Simulation summary

Within r2SCAN-D4//ωB97X-D3(BJ), the gas-phase abstraction WF5 + H → WF4 + HF (remark: the same calculation in ωB97M-V missed its lab check on transition metals' reaction enthalpies; strong spin-orbit coupling is left out) is found to have a reaction enthalpy at 298 K of -79.4 kJ/mol. the gas-phase reaction NiCp2 + HF → NiCpF + CpH was studied in ωB97M-V//PBE0-D3(BJ) (remark: not checked against measurements; unsure, as CCSD(T) disagrees), where its reaction enthalpy at 298 K equals 57.3 kJ/mol, its Gibbs energy of reaction at 298 K and 1 bar equals 45 kJ/mol, its Gibbs energy of reaction at 500 K and 1 bar equals 37 kJ/mol and its Gibbs energy of reaction at 700 K and 1 bar equals 31 kJ/mol.